Q: What does r²SCAN give for ordered Hf0.5Ti0.5Zr2Si2 (space group P4/m, tetragonal) ((001) in-plane biaxial strain of +2%)?
A: The lattice strain perpendicular to the (001) planes is -1.858 %.